Pt₂Cu [No. 12] / r2SCAN (remark: 68% if the elements aren't told apart) / share of the equilibrium shape on its main form of face 32 %
Ba3SnO4 [Pmn21] / r2SCAN / depth of the self-trapped hole's level 1.72 eV / hole self-trapping energy 0.538 eV
Sr₃B₂S₆ [No. 15] / r2SCAN / bulk modulus 39 GPa
Y₃HgTe₂ [No. 71] / r2SCAN+rVV10 / shear modulus 34 GPa / Young's modulus 86 GPa
BeSnAsP [Cc], (021) surface / r2SCAN / surface energy 0.94 J/m2
Cd₂SnSiAs₄ [No. 82] / HSEsol / formation energy -0.18 eV/atom
In₃SbS₂ [No. 31] / r2SCAN+rVV10 / calculated band gap 0.00 eV
Mg₂ZnO₃ [No. 164] / HSEsol / formation energy -2.42 eV/atom